First-principles data

We ran HSE12 on BaCuSn3 in #107 and found that its electronic density of states near the Fermi level (within about 0.2 eV) is 0.185 states/eV per atom. When Sr3In4Ge2(010) surface in #12 (6.9 Å thick) is calculated with BEEF-vdW, the electronic density of states near the Fermi level (within about 0.2 eV) is 0.545 states/eV per atom. When W2Mo8Cr(100) surface in #12 (15.3 Å thick) is calculated with BEEF-vdW, the electronic density of states near the Fermi level (within about 0.2 eV) is 0.802 states/eV per atom. We ran PBEsol on the (10-10) surface of MgRh2 in P63/mmc (13.2 Å film) and found that its electronic density of states near the Fermi level (within about 0.2 eV) is 0.869 states/eV per atom. When Y2Ni2Cu3 in #12 is calculated with BEEF-vdW, the electronic density of states near the Fermi level (within about 0.2 eV) is 0.578 states/eV per atom. When the (10-10) surface of NbIrCo in P63/mmc (10.9 Å film) is calculated with PBEsol, the electronic density of states near the Fermi level (within about 0.2 eV) is 0.755 states/eV per atom. When a thin (110)-oriented layer of TiAg2Al (~8 Å thick, outermost Ti replaced by Nb) is calculated with r2SCAN, the electronic density of states near the Fermi level (within about 0.2 eV) is 0.794 states/eV per atom. When SrCoGe2 in #166 is calculated with PBEsol, the electronic density of states near the Fermi level (within about 0.2 eV) is 0.755 states/eV per atom, the mean Fermi speed is 3.252 10⁵ m/s, the spin polarization around the Fermi energy is -20.57 % and the largest atomic spin magnetic moment is 0.354 Bohr magnetons.